First-principles data

Within DFT-PBEsol, BaHSeI (space group #186) is found to have a static dielectric constant κ of 7.3.
InGaMgO$_4$ (space group #160) was studied in DFT-PBEsol, where its static dielectric constant κ equals 9.9.